DFT results

## MgRh2W [P4/mmm, No. 123]
PBEsol results
E_f: -0.32 eV/atom

## Al2HfRu [F-43m, No. 216]
LDA results
E_f: -0.49 eV/atom

## GaN4ScY2 [R3m, No. 160]
r²SCAN results
E_f: -1.52 eV/atom

## HfTaZn [Ima2]
MACE-MPA-0 (machine-learned potential) results
E_f: 0.00 eV/atom